## C-doped Σ7 (321)[-111] symmetric tilt grain boundary in bcc W, most energetically favourable interstice, solute density of one atom per 0.94 nm²
DFT-r2SCAN results
remark: this method missed its lab check
impurity segregation energy, bulk W interstitial site as zero (negative = exothermic segregation): -2.29 eV